## (101) surface of α-cristobalite SiO2 with a single-silanol density of 4.9 nm⁻², Ta atom (bonded to 5 F, and to O of the surface) of intact adsorbed TaF5, coverage = 0.61/nm2
r2SCAN ΔSCF on r2SCAN+rVV10 geometries results
remark: not checked against measurements; less sure, as electrons probably drifted into a level that the hole pulls down; less sure for a transition metal in a compound
Ta 4f7/2 BE shift from Ta with 5 bonded F neighbors in TaF5 vapor: -1.32 eV
final-state contribution to the Ta 4f7/2 core-level shift relative to Ta bonded to 5 F in gas-phase TaF5: -0.93 eV

## Ru (P63/mmc, hexagonal), freestanding NW (wire axis ∥ [10-10], D = 0.86 nm), 20 atoms in one repeat length
RPBE on rescaled r2SCAN geometries results
remark: not checked against measurements
per-atom excess energy E_exc vs. bulk (0 K): 1.194 eV atom⁻¹
energy relative to bulk, normalised to the nominal surface area (T = 0 K): 2.97 J/m²

## amorphous GeS2, reaction Ge-S + HF → Ge-F + H-S of one molecule with one Ge-S bond, at one 2.26 Å bond picked as typical, with the attacked Ge bonded to 4 S, and the leaving S to 2 Ge at an angle of 82° to the bond, before the molecule comes
r2SCAN+rVV10 results
remark: a learned potential made the glass
Bader charge on Ge at the site of attack: 1.39 e
QTAIM charge of the leaving S atom: -0.71 e

## gas-phase reaction SbH2(nPr) → SbH3 + propene
CCSD(T)//PBE0-D3(BJ) results
remark: not checked against measurements
molar enthalpy of reaction, Δ_rH_m, at 298 K: 91.0 kJ/mol

## isolated system of one neutral palladium atom and one neutral tellurium atom, pair energy minus the sum of the isolated-atom energies, lowest state found
scalar-relativistic PBE0 results
remark: not checked against measurements
pair interaction energy at an interatomic distance of 0.8 Å: 662.2 eV
pair interaction energy at an interatomic distance of 0.9 Å: 416.7 eV
pair interaction energy at an interatomic distance of 1 Å: 268.4 eV
pair interaction energy at an interatomic distance of 1.1 Å: 173.1 eV
pair interaction energy at an interatomic distance of 1.2 Å: 110.4 eV
pair interaction energy at an interatomic distance of 1.3 Å: 70.08 eV

## Si-doped Σ3 (112)[1-10] symmetric tilt grain boundary of fcc Rh, GB solute coverage = 1.41 atoms nm⁻²
RPBE results
remark: the same calculation in r2SCAN missed its lab check
E_seg at the most stable site (reference: most stable site in bulk Rh, negative = bound): -0.40 eV

## CH3CH2CH2* dissociation to CH3CHCH2* + H* on Si-terminated IrSi(011) (cell axes ordered b < a < c)
optB88-vdW//rev-vdW-DF2 results
remark: not checked against measurements
reaction energy at infinite separation of the adsorbed species: 0.54 eV

## stepped silicon (001)-(2×1) surface, rebonded SB edge structure, all other surface sites capped by H, reaction PH3(g) → PH2* + H* (dissociative adsorption) at two neighbouring rebonded atoms at a step's foot (bare Ge and bare Ge), surface cell area 4.73 nm²
r2SCAN+rVV10 results
zero-point vibrational energy (ZPVE) correction to the barrier height, measured from the adsorbed state: -0.11 eV
ZPE correction to the transition state energy, referenced to the separated reactants: -0.03 eV
zero-point energy correction to the adsorption energy before reaction: 0.08 eV
ZPE correction to the reaction energy, separated reactants → product: 0.04 eV